DFT results

Formula	Symmetry	System	Functional	Volume [Å³/atom]
Ba6NaCd2In3	Immm, no. 71	+2% biaxial strain in the (010) plane	PET-OMAD-S (machine-learned potential)	38
YNbSe4	I41/a, no. 88	-	DFT-PBEsol	25
Mg3ZnSi2O8	P-3m1, no. 164	-	DFT-PBEsol	10
SrMg2O3	Immm	-	DFT-PBEsol	12